Computed values

compound & space group & theory & remark & bulk modulus B0 [GPa] \\
\hline
CdZn4Se4Te & Imm2 & MACE-MPA-0+D3(BJ) (machine-learned potential) & - & 57 \\
Pd2SnP & Pnma & PBEsol & - & 133 \\
V4PdAu3Ni16 & P-43m & PET-OMat-S (machine-learned potential) & - & 189 \\
La2Pd2Sn & P4/mbm & PBEsol & - & 85 \\
Ca10N4SeS3 & P1 & PBEsol & - & 63 \\
RhNi4Al5 & P4/mmm & MACE-MPA-0 (machine-learned potential) & - & 177 \\
CsRbCa2H6 & Fm-3m & HSEsol & - & 26 \\
SrCaPd6Ga & Cm & r²SCAN & - & 104 \\
Ca2CoCuO4 & Cmmm & PET-OMat-S (machine-learned potential) & - & 112 \\
Mg2CrFeAl2O8 & Imm2 & PET-OMat-S (machine-learned potential) & not the ground state & 174 \\
Sc2Se2Te & Immm & r²SCAN & - & 47 \\
Y3InIr4O14 & R-3m & PBEsol & - & 213 \\
Pd5Au3 & Cmmm & PET-MAD-S 1.6 (machine-learned potential) & - & 150 \\
TeSeF & P-1 & rVV10 & - & 31 \\
Ta2Nb5 & R-3m & MACE-MPA-0 (machine-learned potential) & - & 172 \\
VGe2 & P6222 & r²SCAN & - & 147 \\